Q: What does r²SCAN+rVV10 give for the reaction Ta-O-H* + InMe3 → Ta-O-InMe2* + CH4 (next cycle's ligand exchange; following O-H* + TaCl5 → O-TaCl4* + HCl and then O-TaCl4* + H2O → O-TaCl3(OH)* + HCl and then O-TaCl3(OH)* + H2O → O-TaCl2(OH)2* + HCl and then O-TaCl2(OH)2* + H2O → O-TaCl(OH)3* + HCl and then O-TaCl(OH)3* + H2O → O-Ta(OH)4* + HCl; the grafted Ta is bonded to one O and one OH of the surface) on α-cristobalite SiO2(101) with 4.9 single silanols per nm² (1.63 nm² cell)?
A: The vacuum-aligned highest occupied eigenvalue of the initial slab is -7.53 eV, the energy of the slab's lowest unoccupied state relative to the vacuum level before reaction is -1.79 eV, the post-reaction HOMO level of the slab relative to E$_{vac}$ (any gaseous by-product removed) is -6.52 eV and the slab LUMO energy relative to vacuum after the reaction step (any gaseous product removed) is -1.64 eV.